Computed values

FeAu₂InO₆ [No. 15] | r²SCAN+U shifted to the HSE06 gap | refractive index at long wavelengths 2.47 | electronic permittivity 6.12 | refractive index at 589 nm 2.64 | birefringence at long wavelengths 0.479 | birefringence at 589 nm 0.570 | onset of direct absorption at 1 per μm 2.53 eV
BaAg₄Te₃ [No. 123] | r²SCAN+rVV10 shifted to the HSE06 gap | refractive index at long wavelengths 3.22 | electronic permittivity 10.4 | refractive index at 589 nm 3.95 | birefringence at long wavelengths 0.310 | birefringence at 589 nm 1.375 | onset of direct absorption at 1 per μm 1.11 eV